DFT results

DD-PBE0 predicts that interstitial H in amorphous Sn-Zn oxide (Sn:Zn = 1:2) (remark: a learned potential made the glass; not checked against measurements; some of its traps are shallow in r2SCAN, and may ionise in a larger cell) has a sample-to-sample standard deviation of the ε(+1/-1) charge transition level, each charge state at its most stable site of 0.21 eV.